Computed values

When the initial uptake of bis(cyclopentadienyl)dimethylhafnium after the inhibitor acetylacetone (enol) (100 Pa; a layer with a one-molecule gap in each cell wherever it stays) on clean W(110) vs. amorphous SiO$_{2}$ with 4.1 OH/nm² (partial pressure of the precursor: 10 Pa) is calculated with transition-state theory on optB88-vdW//r²SCAN+rVV10 (no better than guessing on published processes) (remark: r2SCAN+rVV10 missed its lab check on sticking probabilities; first steps on ideal surfaces, not a film's selectivity; one patch of a glass that a learned potential made; the slab has a lower form; this approach missed its lab check on selectivity; uptake on W(110) is rough), the log10[uptake rate on W(110) / uptake rate on SiO$_{2}$] at 150 °C is 0.0.